Within a mean-field microkinetic model on r2SCAN+rVV10//rev-vdW-DF2 (worse than guessing on published processes), Ru growth on Ru(0001) by thermal ALD, half-cycle A: Ru(Me-amd)2(CO)2, half-cycle B: HCHO (doses: 10 Pa for 2 s then 100 Pa for 10 s, with 5 s purges, Me-amd: N,N'-dimethylacetamidinate) (remark: this model missed its lab check; the precursor already loosens a ligand as it lands; the model has no sink for the precursor's carbon, so any that stays limits growth; self-limited growth, with solid C favoured) is found to have a net growth per cycle (GPC) of Ru at 300 °C of 0.62 atoms/nm² and a net growth per cycle (GPC) of Ru at 400 °C of 1.1 atoms/nm².